Calculated properties

LuScAl2O6 [Pmc21] by r2SCANh → calculated least direct gap 6.17 eV, density 6.43 g/cm³, energy above competing phases 31 meV/atom